CuGa₂Te₄, film with its surfaces parallel to the (101) planes, slab thickness of about 10 Å, indexed in the ordered cell, Te atoms nearest the surface replaced with Se
functional: DFT-LDA
calculated bandgap energy: 0.00 eV

SrPtZn(010) surface in No. 62, film 8.9 angstroms in thickness
functional: OFR2
remark: doubtful
electronic density of states near the Fermi level (within about 0.2 eV): 0.389 states/eV per atom